Calculations on Sr2Ag2ZrS5 [C2/m] with DD-r2SCANH with spin-orbit coupling yield a computed energy band gap of 1.39 eV.

With r2SCAN, we obtain for chalcopyrite AgAlTe2 a bulk elastic modulus of 47 GPa.

With r2SCAN, we obtain for ScIn4 [Cmmm] an E_form of -0.28 eV per atom.

Calculations on SrMgMn2Sn2 [P4/nmm] with r2SCAN yield a net magnetization of 0.00 μ_B/atom.

With HSE06, we obtain for Tl5Te2Cl [I4/mcm] a computed energy band gap of 0.22 eV.

Calculations on BeSc(OH)5 [Cc] with r2SCAN+rVV10 yield a net magnetization of 0.00 μ_B/atom.

Calculations on CoSeCl [P-3m1] with r2SCAN+rVV10 yield an E_form of -0.65 eV per atom.

With r2SCAN, we obtain for SrMn2N2 [P-3m1] an E_form of -0.65 eV per atom.

Calculations on CaBePF [P4/nmm] with HSE06 yield a computed energy band gap of 2.04 eV.

Calculations on Li4La3Ge4 [Immm] with r2SCAN yield a bulk elastic modulus of 57 GPa.

With r2SCAN linear response, mean field, we obtain for Ba3TiTc2O9 [P-3m1] a molecular-field Néel point from a linear-response calculation of 861 K.

Calculations on LaYO3 [Cm] with the RPA on formation and cohesion (on PBEsol's orbitals) yield an E_f (RPA) of -3.68 eV per atom.

Calculations on Al3O3(PO4) [R3m] with r2SCAN yield a volume of 10.1 Å^3/atom.

With PBE, we obtain for MgAu2Al [Fm-3m] an E_form of -0.49 eV per atom.

Calculations on HfZr5Ir3 [Fmmm] (compare: mixture) with PBEsol yield a V0 (PBEsol) of 19.62 Å^3/atom and a formation energy calculated with the PBEsol functional of -0.666 eV per atom.

With r2SCAN, we obtain for Lu2PdN2 [I4/mmm] a net magnetization of 0.00 μ_B/atom.